Task: estimate the r2SCAN+rVV10 result for H2S on GaN(0001) with F:top-Ga = 3:4 (associative (non-dissociative) adsorption at 0.95 nm⁻²) (remark: not checked against measurements; the slab has an unscreened polarization field; a bond of the surface opens).
Answer: adsorption energy (negative if bound) -1.59 eV

Q: What does scalar-relativistic ωB97M-V give for an isolated pair of neutral He and Mo atoms (lowest electronic state found, head-on collision, by centre-of-mass energy) (remark: not checked against measurements)?
A: The distance of closest approach (at 1 eV) is 1.825 Å, the distance of closest approach (at 3 eV) is 1.469 Å, the distance of closest approach (at 10 eV) is 1.159 Å, the distance of closest approach (at 30 eV) is 0.900 Å, the distance of closest approach (at 100 eV) is 0.637 Å and the distance of closest approach (at 300 eV) is 0.443 Å.